First-principles data

Ba8RhPdPt2 (space group Cmmm) | r2SCAN | number of electrons in occupied 5d states per Pt atom: 9.5 | EF-referenced center of mass of the occupied Pt 5d partial DOS: -2.76 eV
CsBi(SeO4)2 (space group No. 148) | r2SCAN | Se–O nearest-neighbor distance: 1.62 Å | Bi–O nearest-neighbor distance: 2.35 Å | Cs–O nearest-neighbor distance: 3.21 Å
RaCrTeO6 (space group C2) | r2SCAN shifted to the HSE06 gap | refractive index at 589 nm at 26° to the c axis: 1.88 | real part of the refractive index at 589 nm with the electric field 11° off the b axis: 1.99 | n (λ = 589 nm, E at 29° to a): 2.03
CoMo2S4 (space group C2/c) | r2SCAN | elastic stiffness constant C44: 50.4 GPa | elastic stiffness constant C55: 70.7 GPa | elastic stiffness constant C66: 75.0 GPa | elastic stiffness constant C15: -2.3 GPa | elastic stiffness constant C25: 23.0 GPa | elastic stiffness constant C35: 10.1 GPa